hexagonal intermetallic FeCo3Ni3 (P6_3/m, no. 176), -3.6% (0001) biaxial strain by DFT (PBEsol) => electronic density of states near the Fermi level (within about 0.4 eV) 0.834 states/eV per atom, degree of spin polarisation around E_F -43.80 %, max. atomic spin moment m_s 2.538 μ_B, E_strain 48.82 meV per atom, average in-plane normal stress (+ tensile, − compressive) -22.42 GPa
monoclinic intermetallic La4NiPt3Sn2 (Cm, no. 8) by DFT (r2SCAN) => R(589 nm) 49.56 %, refractive index at a wavelength of 589 nm 2.953, imaginary part of the refractive index at 589 nm 2.792, refractive index at a wavelength of 193 nm 1.220, imaginary part of the refractive index at 193 nm 2.135
CI3F3Si (C2/m), at 3 GPa by r2SCAN+D3(BJ) => computed minimum direct band gap 2.896 eV
rhombohedral intermetallic Sc4CoAu2Ga (R-3m, no. 166) by SG4 => volume 17.8 A^3/atom
orthorhombic aluminum bismuth selenide AlBiSe (Pnma, no. 62) by DFT (r2SCAN) => mass density 6.027 g/cm^3, mean distance to the closest neighbouring atom 2.553 Å, lattice parameter a 16.42 Å, b lattice parameter 4.008 Å, c 5.275 Å, average distance from the Se site to its 3 nearest neighbors 2.478 Å
Pb4SSeTe2 (P4/mmm) by hybrid DFT (HSE06) => computed minimum direct band gap 0.457 eV
monoclinic ordered In2.5Ga0.5AlNP3 (Cm, no. 8), uniaxial strain ∥ [001]: -2% by DFT (r2SCAN) => longest In bond length in the first coordination shell 2.565 Å, ⟨ε_⊥⟩ 0.579 %
rhombohedral ordered In0.2Al0.8As0.8Sb0.2 (R3m, no. 160), -0.5% (0001) biaxial strain by DFT (r2SCAN) => volume 25.0 A^3/atom
Hf2Ir2Co2GaAl (P-4m2) by DFT (PBEsol) => magnetic moment per atom 0.24 Bohr magnetons per atom
hexagonal nickel silicide Ni7Si (P-6m2, no. 187) by hybrid DFT (HSE06) => electronic density of states near the Fermi level (within about 0.2 eV) 0.255 states/eV per atom, degree of spin polarisation around E_F -7.91 %, max. atomic spin moment m_s 1.029 μ_B
rhombohedral calcium bismuth iodide Ca2BiI (R-3m, no. 166) by DFT (LDA) => E_form -1.35 eV per atom
YTi2S4I (P4/mmm), -3% biaxial strain in the (001) plane by DFT (r2SCAN) => volume 25.2 A^3/atom
monoclinic cesium lead chloride Cs2PbCl4 (C2/m, no. 12) by DFT (PBEsol) => lowest zone-center optical phonon frequency (negative if imaginary) 39.64 cm⁻¹, ε_∞ (isotropic average) 3.315, n_∞ (orientational average) 1.821
monoclinic barium scandium silver selenide BaScAgSe3 (P2_1/m, no. 11), -0.8% (001) biaxial strain by DFT (r2SCAN) => longest Ba bond length in the first coordination shell 3.547 Å, (001) out-of-plane strain 0.754 %
orthorhombic intermetallic Y2Pt3Pd3 (Pmmm, no. 47), lattice fixed to that of Sc2Pt3Pd3 by DFT (r2SCAN) => electronic density of states near the Fermi level (within about 0.2 eV) 0.616 states/eV per atom
cubic cobalt nitride Co4N (Pm-3m, no. 221), uniaxial strain ∥ [001]: -2% by SevenNet-l3i5 (machine-learned potential) => volume 10.3 A^3/atom
Rb2LiAlH6 (Fm-3m) by DFT (r2SCAN) => m_h* (harmonic average over directions) 0.705 m_0, median optical transition energy 7.255 eV
rhombohedral Cs3Rb2CuSbAs (R3m, no. 160) by PET-OMat-S (machine-learned potential) => lowest zone-center optical phonon frequency (negative if imaginary) 33.33 cm⁻¹
cubic BaSrScFeO6 (F-43m, no. 216), lattice fixed to that of BaSrScTiO6 by hybrid DFT (HSE06) => computed band gap 1.45 eV
orthorhombic GeSc2S4 (Fmmm, no. 69) by DFT (r2SCAN) => electronic density of states near the Fermi level (within about 0.4 eV) 0.204 states/eV per atom, energy relative to the ordered I-4m2 structure 53.88 meV per atom
monoclinic intermetallic CuInSn (C2/m, no. 12), lattice fixed to that of AuInSn by DFT (r2SCAN) => electronic density of states near the Fermi level (within about 0.2 eV) 0.448 states/eV per atom
monoclinic Sr2MgO2I2 (C2/m, no. 12), (001) biaxial strain, ε_∥ = +2%, ε_⊥ = 0 by DFT (r2SCAN) => E_strain 6.346 meV per atom, average in-plane normal stress (+ tensile, − compressive) 2.035 GPa
trigonal niobium titanium oxide NbTi2O6 (P-31m, no. 162) by MACE-MPA-0 (machine-learned potential) => elastic stiffness coefficient c44 93.09 GPa, Poisson's ratio ν_H in the Hill approximation 0.311, longitudinal acoustic velocity (polycrystalline average) 8.045 km/s, aggregate shear-wave velocity V_S 4.212 km/s, Debye temperature derived from elastic moduli 629.0 K
orthorhombic hafnium oxide HfO2 (Pbcn, no. 60), uniaxial strain ∥ [001]: +1.5% by hybrid DFT (HSE06) => lattice parameter a 4.833 Å, b lattice parameter 5.716 Å, c 5.284 Å, mass density 9.577 g/cm^3, mean distance to the closest neighbouring atom 2.037 Å, shortest Hf–neighbor distance in the first coordination shell 2.037 Å [measured: unstrained HfO2 (tetragonal, P42/nmc): density = 10.01 g/cm³ (high-temperature phase)]